DFT results

DFT-PBEsol gives the (11-20) surface of CrRh3 (P-6m2) (4.0 Å film) a surface energy of 2.94 J/m2.
DFT (LDA) predicts that the (100) surface of TiCoAl (Cmcm) (7.7 Å film) (remark: doubtful: it includes the strain energy of another functional's geometry) has a surface energy of 2.43 J/m2.
DFT (r2SCAN) gives the (100) surface of Pb4SnSe5 (C2/m) (12.4 Å film) a surface energy of 0.36 J/m2.
vdW-DF-cx predicts that the In$_2$Ni$_4$Sr(101) surface (No. 140) (8.3 Å film) (remark: doubtful: it includes the strain energy of another functional's geometry) has a surface energy of 1.55 J/m2.
r2SCAN+D3(BJ) gives the B$_5$As$_3$Sb$_2$(100) surface (No. 5) (7.8 Å film) a surface energy of 1.85 J/m2.
DFT (r2SCAN) gives the (010) surface of Sc2PtPdGa4 (Amm2) (4.2 Å film) a surface energy of 1.49 J/m2.
HSEsol+SOC predicts that the IrLaSbO(100) surface (No. 129) (10.5 Å film) (remark: doubtful: it includes the strain energy of another functional's geometry) has a surface energy of 1.15 J/m2.
PBEsol+D3(BJ) gives the CuLaS$_2$(11$\bar{2}$0) surface (No. 156) (12.1 Å film) (remark: doubtful: it includes the strain energy of another functional's geometry) a surface energy of 0.87 J/m2.